DFT results

* MgBe2As2 (P-3m1): DFT-r2SCAN (remark: doubtful: two programs disagree under PBEsol) birefringence (extraordinary less ordinary index) 0.017